Computed values

Q: What does rev-vdW-DF2 give for AgPbI3 (Cmc21)?
A: The theoretical smallest direct gap is 2.206 eV.

Task: estimate the DFT-r2SCAN result for Zn substituting for V in Sr3V2O8 (R-3m) (1 in 4).
Answer: lattice constant a 5.582 Å, lattice constant c 20.34 Å and change in volume per atom 0.133 %

Q: What does DFT-PBEsol give for the (10-10) surface plane of Ti2CSb (P63/mmc) (13.9 Å slab)?
A: The surface energy is 2.3 J/m2.

Q: What does PET-OMAD-S (machine-learned potential) give for InAlBi2 (I-42d)?
A: The energy of formation is 0.1 eV/atom.

Task: estimate the DFT-r2SCAN result for the V(K)[0] defect in KInTe2 (I4/mcm) (supercell of 32 atoms).
Answer: mean outward shift of the defect site's first shell of neighbours -0.056 Å and largest shift of a host atom 0.412 Å

Q: What does WC give for Mg2C (Fm-3m)?
A: The mean electron mass is 0.26 m_e.

Q: What does DFT-PBEsol give for PbCd3Se4 (Cm)?
A: The shear modulus (Hill average) is 10.36 GPa, the Young's modulus (Hill average) is 28.21 GPa, the highest zone-centre vibration of the computed cell is 195.2 cm⁻¹, the Poisson's ratio (Hill average) is 0.362, the longitudinal speed of sound in a polycrystal is 2.753 km/s and the transverse speed of sound in a polycrystal is 1.282 km/s.

Task: estimate the DFT-r2SCAN result for the (101) surface plane of Cr5Al (P4/mmm) (5.5 Å slab) (remark: doubtful).
Answer: surface energy 2.3 J/m2

Q: What does r2SCAN+rVV10 give for the O(F) defect (next to 6 F and 3 La) in tysonite lanthanum fluoride (P-3c1) (1-in-54 replacement)?
A: The substitution energy is 4.1 eV.

Q: What does MACE-MPA-0 (machine-learned potential) give for a neutral Ge vacancy in HfGe (Fm-3m) (32-atom cell, Ge-rich)?
A: The defect formation energy is 2.1 eV.

As measured, CdS0.6Te0.4 (alloy) has an optical gap of 1.54 eV (film, direct allowed transition, Tauc plot).
Task: estimate the HISS result for the (100) surface plane of Cd5S3Te2 (Imm2) (4.3 Å slab).
Answer: theoretical band gap 3.3 eV

Task: estimate the SOGGA result for the V(In)[0] defect in TlSe-type InGaSe2 (I4/mcm) (32-site supercell, all Δμ = 0 relative to the elemental phases) (remark: doubtful: it includes the strain energy of another functional's geometry).
Answer: defect formation energy 1.1 eV

Task: estimate the EAM (force field) result for the (0001) surface plane of Fe2Co3 (R-3m) (4.0 Å slab).
Answer: surface energy 2.3 J/m2

Task: estimate the DFT-r2SCAN result for Mo10B5C (Cmme) (intermediate defect pair).
Answer: shortest distance between the two C atoms 4.135 Å

Task: estimate the DFT-PBEsol result for the (110) surface of CePtBi (F-43m) (9.6 Å film).
Answer: surface energy 1.1 J/m2

Task: estimate the HSE12s+SOC result for the Sn(Al) defect in Rh3Ga2Al2 (R-3m) (1-in-8 replacement).
Answer: density of states within about 0.4 eV of the Fermi level 0.338 states/eV per atom

Q: What does DFT-HSE06 give for Co substituting for Ir (site 2 of 2) in Mg2Ir3Zn3 (Amm2) (1 in 9) (remark: doubtful: the run may have ended in a false, metastable or unconverged electronic or spin state)?
A: The density of states within about 0.4 eV of the Fermi level is 0.258 states/eV per atom, the spin polarisation near the Fermi level is -0.21 %, the net spin moment of the cell is 1.921 μB and the largest spin moment on one atom is 2.016 μB.

In experiments on KTaO3 (Pm-3m), the band gap is 3.6 eV (n-type).
Task: estimate the DFT-HSE06 result for the V(Ta)[0] defect in potassium tantalate (KTaO3) (Cmmm) (supercell of 40 atoms) (remark: doubtful).
Answer: theoretical widest gap near the Fermi level 2.895 eV

Task: estimate the DFT-r2SCAN result for the Br(O) defect in La2C2N4O (C2/c) (1-in-6 replacement).
Answer: net spin moment of the cell 1 μB and largest spin moment on one atom 0.096 μB

Task: estimate the r2SCAN+D3(BJ)-ATM result for the (11-20) surface plane of Rb2YScS4 (P-3m1) (7.8 Å slab).
Answer: electron affinity 2.1 eV

Q: What does DFT-r2SCAN give for BaSrIr2Rh4In8 (P2/m)?
A: The volume is 22 Å³/atom.

Q: What does DFT-r2SCAN give for Zr4VC2N3 (Imm2)?
A: The lattice constant a is 3.240 Å, the lattice constant b is 4.525 Å and the lattice constant c is 16.13 Å.

Q: What does DFT-HSE06 give for CaPtCuGa2 (P4/nmm)?
A: The density of states within about 0.2 eV of the Fermi level is 0.310 states/eV per atom.

Q: What does DFT-PBEsol give for the V(Hf)[0] defect (site 1 of 2) in Hf3ZrRu4 (Pmmm) (32-site supercell, all Δμ = 0 relative to the elemental phases)?
A: The defect formation energy is 4.2 eV.